Computed values

TaSi2 on AlSb(110) by r2SCAN → areal energy density of the interface 1.60 J/m2
LaPd5 on InGaP2(001) by r2SCAN → areal energy density of the interface -0.49 J/m2
InAs(001)–PtSn2 interface by r2SCAN → areal energy density of the interface 0.66 J/m2
ZnO(0001)–Rh2P interface by r2SCAN → areal energy density of the interface 1.64 J/m2
SiGe(001)–WN interface by r2SCAN → areal energy density of the interface -1.42 J/m2
diamond(001)–ScCu2Ga interface by r2SCAN → areal energy density of the interface 3.65 J/m2
IrO2 on AlN(000-1) by r2SCAN → areal energy density of the interface -3.58 J/m2
diamond(110)–NbNi3 interface by r2SCAN → areal energy density of the interface 3.83 J/m2